Computed values

cubic Mg4SiGeO8 (space group F-43m) by HSE12s → computed minimum direct band gap 6.420 eV
tetragonal ZnPt4Cr (space group P4/mmm) by rev-vdW-DF2 (remark: not the ground state; doubtful: it includes the strain energy of another functional's geometry) → heat of formation -0.29 eV atom⁻¹
alpha-V2Zn2O7, on the lattice of Ni2V2O7 by r²SCAN → m_h* (harmonic average over directions) 2.034 m₀
monoclinic SnSi4O9 (space group C2), at 3 GPa by r²SCAN → computed bandgap 3.68 eV
tetragonal SnAgAu2 (space group P4/mmm) by TM → average DOS within approximately ±0.2 eV of the Fermi level 0.286 states/eV per atom, mean magnitude of the group velocity on the Fermi surface 9.909 10⁵ m/s
CrIrPd6 (space group P4/mmm) by PET-OMat-S (machine-learned potential) → bulk modulus B_0 115 GPa
BiInS3 (space group Cmc21) by PET-OMAD-S+D3(BJ) (machine-learned potential) → volume 25.1 Å³/atom
monoclinic C2H6Zn (space group P2_1/c), at 6 GPa by r2SCAN+D3(BJ) (remark: without LO-TO splitting) → highest Γ-point phonon frequency 3178 cm^-1
monoclinic Sn4AgAuPtCo (space group Cm) by GGA-PBEsol → heat of formation -0.23 eV atom⁻¹
rhombohedral Zn2Mg5Se3Te4 (space group R3m) by LDA (remark: doubtful: it includes the strain energy of another functional's geometry) → heat of formation -0.82 eV atom⁻¹
monoclinic V2ZrHfSe8 (space group P2/m), at 1 GPa by rev-vdW-DF2 → a-axis lattice constant 6.180 Å, b lattice parameter 3.573 Å, c-axis lattice parameter 11.82 Å, theoretical density 6.384 g/cm³, ⟨d_NN⟩ 2.586 Å, minimum first-shell distance around Hf 2.641 Å
rhombohedral SrB2S4 (space group R-3), +2% biaxial strain in the (0001) plane by r²SCAN (remark: doubtful) → m_e* 1.40 m₀